Calculated properties

When RuO(chd) adsorbed on Ru(0001) (chd: 1,3-cyclohexadiene) is calculated with rev-vdW-DF2, the ruthenium–oxygen bond length in the adsorbate is 1.83 Å.